Formula & Symmetry & Case & Theory & Result \\
\hline
KMgBi & P4/nmm & - & DFT (r2SCAN) & r2SCAN high-frequency relative permittivity 8.04 \\
Th2TiAl3 & R-3m & (01-12) surface & DFT (r2SCAN) & workfunction 3.47 eV \\